Cu3Au-type Au3Pd, under uniaxial strain of +3% in the [001] direction, other dimensions fixed; EAM (force field); strain energy per atom 8.446 meV atom⁻¹; uniaxial stress (+ tensile, − compressive) 5.287 GPa